First-principles data

transition-state theory on optB88-vdW//r²SCAN+rVV10 run on amorphous Al₂O₃ with 7.2×10¹⁴ OH/cm², reaction O-[C2H5]* + MoO2Cl2 → O-MoO2Cl* + [C2H5]Cl at a full inhibitor layer of iodoethane (bound by EtI + H* → C2H5* + HI; 4.5 per nm²), 1.11 nm² cell, gas at 10 Pa (remark: not checked against measurements; from a constrained structure, not a true saddle; one patch of a glass that a learned potential made; the slab has a lower form; with estimated vibrations) finished: log10(net TOF / s⁻¹) at 250 °C, without competing reactions = -5.1, log10(net TOF / s⁻¹) at 400 °C, without competing reactions = -4.2, log10(net TOF / s⁻¹) at 550 °C, without competing reactions = -3.6